According to r²SCAN+rVV10 with HSE06 band edges + a hydrogenic model with r²SCAN's band mass, a Li dopant on an In site in zinc-blende InP has a transition level ε(0/-1) measured from the VBM of 0.04 eV, a transition level ε(0/-1) measured down from the CBM of 1.37 eV, a transition level ε(-1/-2) measured from the VBM of 0.18 eV and a transition level ε(-1/-2) measured down from the CBM of 1.24 eV.
According to HSE06, an Al dopant on a Zr site in m-O₂Zr (overall spin moment 2 μB when the defect charge is +1, 1 μB when it is 0) (remark: the same atoms are lower as another defect; the host itself traps this carrier about as well) has a transition level ε(+1/0) measured from the VBM of 0.58 eV and a transition level ε(+1/0) measured down from the CBM of 4.71 eV.
At the r²SCAN with HSE06 band edges level, Ta at an interstitial site in cubic O₃Y₂ in Ia-3 (remark: a lower state may be missing; spin-orbit coupling matters here, and is left out; less sure for a partly filled d or f shell; an unsure finite-size correction; the host's gap may be too narrow) shows a transition level ε(+5/+4) measured from the VBM of 2.76 eV and a transition level ε(+5/+4) measured down from the CBM of 2.89 eV.
According to HSE06, a B substitutional next to F at an interstitial site in diamond-cubic Ge (lowest formation energy configuration for each q) (remark: the pair may not be bound) has a transition level ε(0/-2) measured from the VBM of 0.68 eV, a rate of change with pressure of E_T − E_V for the (0/-2) level of -35 meV/GPa and a d(E_C − E_T)/dp, 0/-2 level of 87 meV/GPa.
According to r²SCAN+rVV10 with HSE06 band edges + a hydrogenic model with r²SCAN's band mass, P at an interstitial site in zinc-blende InSb (remark: an unsure finite-size correction; a lower state may be missing; spin-orbit coupling matters here, and is left out; this method missed its lab check) has a transition level ε(+1/0) measured from the VBM of 0.36 eV and a transition level ε(+1/0) measured down from the CBM of 0.00 eV.
According to DD-RSH-CAM, a P dopant on a S site in wurtzite CdS (remark: this method missed its lab check) has a transition level ε(+3/+1) measured from the VBM of 0.85 eV and a transition level ε(+3/+1) measured down from the CBM of 1.96 eV.
According to r²SCAN with HSE06 band edges, Cu on Hf's site in HfZrO4 in P-1 (an ordered alloy) (remark: less sure for a partly filled d or f shell; the host's gap may be too narrow; this method missed its lab check) has a transition level ε(+1/-1) measured from the VBM of 1.14 eV, a transition level ε(+1/-1) measured down from the CBM of 4.24 eV, a transition level ε(-1/-2) measured from the VBM of 1.91 eV, a transition level ε(-1/-2) measured down from the CBM of 3.47 eV, a transition level ε(-2/-3) measured from the VBM of 3.99 eV and a transition level ε(-2/-3) measured down from the CBM of 1.39 eV.
At the r2SCAN level, oxygen interstitial (O_i) in amorphous In₂O₃ (at a site where it rests at charge 0 as a peroxide ion, with O bonded to In at 2.20 Å, In at 2.49 Å, In at 2.58 Å, In at 2.65 Å, and O bonded to In at 2.21 Å, In at 2.27 Å, In at 2.31 Å) (remark: a learned potential made the glass; not checked against measurements, and a related check on crystals missed; one site in one model) shows a transition level ε(0/-2) measured from the VBM of 0.99 eV.